Calculated properties

With HSE06 on r²SCAN geometries, we obtain for an O atom (bonded to 1 In, 2 Ga and 1 Zn; 3.20 Å from the defect) at interstitial H (charge +1; as a hydroxyl; nearest metals Zn at 2.2 Å, Zn at 2.6 Å, Ga at 2.7 Å, Ga at 2.8 Å and In at 2.9 Å) in amorphous InGaZnO_x (In/Ga/Zn molar ratio 1/2/1) (remark: such values missed their lab check; a learned potential made the glass) a quadrupole coupling C_Q of ¹⁷O of -2.06 MHz.

With HSE06 on r²SCAN geometries, we obtain for an O atom (bonded to 1 In, 1 Ga and 1 Zn; to 2 In and 1 Ga without the defect; 2.50 Å from the defect) at interstitial H (charge -1; as a hydroxyl; nearest metals Zn at 2.3 Å, Zn at 2.4 Å, In at 2.4 Å, Zn at 2.5 Å and Ga at 3.3 Å) in amorphous InGaZnO_x (In/Ga/Zn molar ratio 2/1/2) (remark: such values missed their lab check; a learned potential made the glass; it may ionize in a larger cell; metals trap two of the electrons, and in HSE06 such forms are almost never as stable as charge +1) a quadrupole coupling C_Q of ¹⁷O of 4.74 MHz.

With LAK on r²SCAN geometries, we obtain for an O atom (bonded to 3 In and 1 Ga at 1.98 to 2.24 Å) in amorphous In-Ga oxide (In:Ga = 1:2) (defect-free, quenched sample 6) (remark: such values missed their lab check; a learned potential made the glass) a quadrupole coupling C_Q of ¹⁷O of 3.42 MHz.

Calculations on an O atom (bonded to 3 In and 1 Zn; 2.70 Å from the defect) at an O vacancy holding one H (charge -1; as H on metal; the missing O was bonded to 4 In; nearest metals In at 2.0 Å, In at 2.2 Å, In at 2.3 Å, In at 2.4 Å and Zn at 3.3 Å) in amorphous InZnO_x (In/Zn = 5/1) with r2SCAN meta-GGA (remark: such values missed their lab check; a learned potential made the glass; it may ionize in a larger cell; metals trap two of the electrons, and in HSE06 such forms are almost never as stable as charge +1; the sign means little, as η is near 1) yield a quadrupole coupling C_Q of ¹⁷O of 2.00 MHz and a field-gradient asymmetry η of 0.92.

With r²SCAN with semicore states, we obtain for an O atom (bonded to 2 In and 1 Ga at 1.87 to 2.12 Å) in amorphous In-Ga-Zn oxide (In:Ga:Zn = 2:1:3) (defect-free, quenched sample 4) (remark: such values missed their lab check; a learned potential made the glass; the sign means little, as η is near 1) a quadrupole coupling C_Q of ¹⁷O of 5.20 MHz.

With LAK on r²SCAN geometries, we obtain for an O atom (bonded to 1 In and 3 Zn at 1.95 to 2.25 Å) in amorphous In-Zn oxide (In:Zn = 1:5) (defect-free, quenched sample 3) (remark: such values missed their lab check; a learned potential made the glass) a quadrupole coupling C_Q of ¹⁷O of 3.59 MHz.

With LAK on r²SCAN geometries, we obtain for an O atom (bonded to 1 In and 2 Ga at 1.81 to 2.15 Å) in amorphous In-Ga-Zn oxide (In:Ga:Zn = 1:4:1) (defect-free, quenched sample 6) (remark: such values missed their lab check; a learned potential made the glass) a quadrupole coupling C_Q of ¹⁷O of 4.93 MHz.

With r2SCAN meta-GGA, we obtain for an O atom (bonded to 3 Ga; 3.19 Å from the defect) at an O vacancy holding one H (charge +1; as H on metal; the missing O was bonded to 2 Ga and 1 Zn; nearest metals Ga at 1.7 Å, Zn at 1.8 Å, Ga at 3.0 Å, Zn at 3.3 Å and Ga at 3.5 Å) in amorphous GaZnO_x (Ga/Zn = 2/1) (remark: such values missed their lab check; a learned potential made the glass) a quadrupole coupling C_Q of ¹⁷O of 5.15 MHz and a field-gradient asymmetry η of 0.59.

Calculations on an O atom (bonded to 1 In and 2 Ga; 3.97 Å from the defect) at an O vacancy holding one H (charge -1; as H on metal; the missing O was bonded to 3 Ga; nearest metals Ga at 2.0 Å, Ga at 2.2 Å, Ga at 2.2 Å, Ga at 3.4 Å and In at 3.5 Å) in amorphous InGaO_x (In/Ga = 1/5) with r2SCAN meta-GGA (remark: such values missed their lab check; a learned potential made the glass; it may ionize in a larger cell; metals trap two of the electrons, and in HSE06 such forms are almost never as stable as charge +1) yield a quadrupole coupling C_Q of ¹⁷O of 4.81 MHz and a field-gradient asymmetry η of 0.23.

With r2SCAN meta-GGA, we obtain for an O atom (bonded to 2 In and 1 Ga; 2.78 Å from the defect) at an O vacancy (charge 0; the missing O was bonded to 3 In and 1 Ga; nearest metals Ga at 1.5 Å, In at 2.0 Å, In at 2.4 Å, In at 2.5 Å and Ga at 3.5 Å) in amorphous In-Ga oxide (In:Ga = 1:1) (remark: such values missed their lab check; a learned potential made the glass) a quadrupole coupling C_Q of ¹⁷O of 6.34 MHz and a field-gradient asymmetry η of 0.24.

Calculations on an O atom (bonded to 2 In, 1 Ga and 1 Zn; 2.55 Å from the defect) at interstitial H (charge -1; as H on metal; nearest metals Zn at 1.9 Å, Ga at 2.0 Å, In at 2.1 Å, In at 3.1 Å and In at 3.1 Å) in amorphous InGaZnO_x (In/Ga/Zn molar ratio 10/1/1) with HSE06 on r²SCAN geometries (remark: such values missed their lab check; a learned potential made the glass; usually not the lowest form at this charge) yield a quadrupole coupling C_Q of ¹⁷O of 3.72 MHz.

With HSE06 on r²SCAN geometries, we obtain for an O atom (of a hydroxyl; neighbours Zn at 2.04 Å (which has 4 O), Zn at 2.16 Å (6 O), Zn at 2.19 Å (4 O); H at 0.964 Å; 0.96 Å from the defect) at interstitial H (charge -1; as a hydroxyl; nearest metals Zn at 2.5 Å, Zn at 2.7 Å, Zn at 2.8 Å, Zn at 2.8 Å and Ga at 3.0 Å) in amorphous In-Ga-Zn oxide (In:Ga:Zn = 1:1:4) (remark: such values missed their lab check; a learned potential made the glass; metals trap two of the electrons, and in HSE06 such forms are almost never as stable as charge +1) a quadrupole coupling C_Q of ¹⁷O of -7.75 MHz and a field-gradient asymmetry η of 0.46.

Calculations on an O atom (bonded to 1 In and 3 Zn; 3.04 Å from the defect) at interstitial H (charge +1; as a hydroxyl; nearest metals Zn at 2.4 Å, Zn at 2.5 Å, Zn at 2.6 Å, In at 2.7 Å and Zn at 3.0 Å) in amorphous InZnO_x (In/Zn = 1/2) with r2SCAN meta-GGA (remark: such values missed their lab check; a learned potential made the glass) yield a quadrupole coupling C_Q of ¹⁷O of -1.87 MHz and a field-gradient asymmetry η of 0.83.

Calculations on an O atom (bonded to 3 In; 3.20 Å from the defect) at interstitial H (charge +1; as a hydroxyl; nearest metals In at 2.5 Å, In at 2.5 Å, In at 2.6 Å, In at 3.1 Å and Ga at 3.3 Å) in amorphous InGaZnO_x (In/Ga/Zn molar ratio 3/2/1) with r2SCAN meta-GGA (remark: such values missed their lab check; a learned potential made the glass; the sign means little, as η is near 1) yield a quadrupole coupling C_Q of ¹⁷O of 4.31 MHz and a field-gradient asymmetry η of 0.93.

Calculations on an O atom (bonded to 2 In and 2 Zn; 3.16 Å from the defect) at interstitial H (charge -1; as H on metal; nearest metals Zn at 1.6 Å, Zn at 1.7 Å, In at 2.9 Å, In at 3.3 Å and Zn at 3.6 Å) in amorphous InZnO_x (In/Zn = 2/1) with LAK on r²SCAN geometries (remark: such values missed their lab check; a learned potential made the glass; usually not the lowest form at this charge; includes a lasting rearrangement of the glass; the sign means little, as η is near 1) yield a quadrupole coupling C_Q of ¹⁷O of -2.88 MHz.

Calculations on an O atom (bonded to 1 Ga and 3 Zn at 1.90 to 2.30 Å) (the lower in coupling of 2 such) in amorphous GaZnO_x (Ga/Zn = 1/2) (sample 5, generated by quenching, no defect introduced) with LAK on r²SCAN geometries (remark: such values missed their lab check; a learned potential made the glass) yield a quadrupole coupling C_Q of ¹⁷O of 2.39 MHz.

With LAK on r²SCAN geometries, we obtain for an O atom (bonded to 3 In; to 4 In without the defect; 3.63 Å from the defect) at interstitial H (charge -1; as a hydroxyl; nearest metals Ga at 2.6 Å, Ga at 2.7 Å, In at 2.7 Å, In at 2.8 Å and In at 3.2 Å) in amorphous In-Ga-Zn oxide (In:Ga:Zn = 3:1:1) (remark: such values missed their lab check; a learned potential made the glass; metals trap two of the electrons, and in HSE06 such forms are almost never as stable as charge +1) a quadrupole coupling C_Q of ¹⁷O of 3.27 MHz.

With LAK on r²SCAN geometries, we obtain for an O atom (bonded to 2 Ga and 1 Zn; 3.21 Å from the defect) at an O vacancy holding one H (charge -1; as H on metal; the missing O was bonded to 2 Ga and 1 Zn; nearest metals Ga at 1.8 Å, Ga at 1.8 Å, Zn at 2.4 Å, Zn at 3.0 Å and Zn at 3.3 Å) in amorphous GaZnO_x (Ga/Zn = 1/1) (remark: such values missed their lab check; a learned potential made the glass; metals trap two of the electrons) a quadrupole coupling C_Q of ¹⁷O of -2.95 MHz.

Calculations on an O atom (bonded to 1 In, 1 Ga and 2 Zn; 3.37 Å from the defect) at an O vacancy holding one H (charge -1; as H on metal; the missing O was bonded to 1 In, 1 Ga and 1 Zn; nearest metals Zn at 1.5 Å, Ga at 1.8 Å, In at 2.0 Å, Ga at 2.7 Å and Zn at 3.5 Å) in amorphous InGaZnO_x (In/Ga/Zn molar ratio 2/1/1) with LAK on r²SCAN geometries (remark: such values missed their lab check; a learned potential made the glass; the structure isn't a minimum in HSE06; it may ionize in a larger cell; metals trap two of the electrons, and in HSE06 such forms are almost never as stable as charge +1) yield a quadrupole coupling C_Q of ¹⁷O of -2.40 MHz.

With LAK on r²SCAN geometries, we obtain for an O atom (bonded to 3 Ga; 3.30 Å from the defect) at interstitial H (charge +1; as a hydroxyl; nearest metals Ga at 2.5 Å, Ga at 2.6 Å, Ga at 3.1 Å, Ga at 3.4 Å and Ga at 3.5 Å) in amorphous Ga-Zn oxide (Ga:Zn = 5:1) (remark: such values missed their lab check; a learned potential made the glass) a quadrupole coupling C_Q of ¹⁷O of 5.19 MHz.

With LAK on r²SCAN geometries, we obtain for an O atom (bonded to 2 In and 1 Ga at 1.88 to 2.11 Å) in amorphous InGaO_x (In/Ga = 3/1) (sample 6, generated by quenching, no defect introduced) (remark: such values missed their lab check; a learned potential made the glass) a quadrupole coupling C_Q of ¹⁷O of 3.92 MHz.

With r2SCAN meta-GGA, we obtain for an O atom (bonded to 2 In and 2 Zn; 2.71 Å from the defect) at interstitial H (charge -1; as H on metal; nearest metals Zn at 1.7 Å, Zn at 1.8 Å, Zn at 1.9 Å, Zn at 2.4 Å and Ga at 3.1 Å) in amorphous InGaZnO_x (In/Ga/Zn molar ratio 1/3/6) (remark: such values missed their lab check; a learned potential made the glass; usually not the lowest form at this charge; includes a lasting rearrangement of the glass) a quadrupole coupling C_Q of ¹⁷O of -3.12 MHz and a field-gradient asymmetry η of 0.56.

Calculations on an O atom (bonded to 2 In and 1 Ga; 2.89 Å from the defect) at an O vacancy holding two H (charge 0; as two H on metals; the missing O was bonded to 2 In and 1 Ga; nearest metals Ga at 1.9 Å, In at 2.0 Å, In at 2.1 Å, In at 3.4 Å and In at 3.8 Å) in amorphous InGaO_x (In/Ga = 2/1) with r2SCAN meta-GGA (remark: such values missed their lab check; a learned potential made the glass; the structure isn't a minimum in HSE06; includes a lasting rearrangement of the glass) yield a quadrupole coupling C_Q of ¹⁷O of -4.71 MHz and a field-gradient asymmetry η of 0.80.

With r2SCAN meta-GGA, we obtain for an O atom (bonded to 2 In and 2 Zn; 2.90 Å from the defect) at an O vacancy holding one H (charge -1; as H on metal; the missing O was bonded to 1 In and 3 Zn; nearest metals In at 1.5 Å, Zn at 1.8 Å, Zn at 1.9 Å, Zn at 2.2 Å and In at 3.3 Å) in amorphous InZnO_x (In/Zn = 1/3) (remark: such values missed their lab check; a learned potential made the glass; it may ionize in a larger cell; metals trap two of the electrons, and in HSE06 such forms are almost never as stable as charge +1) a quadrupole coupling C_Q of ¹⁷O of 1.61 MHz and a field-gradient asymmetry η of 0.34.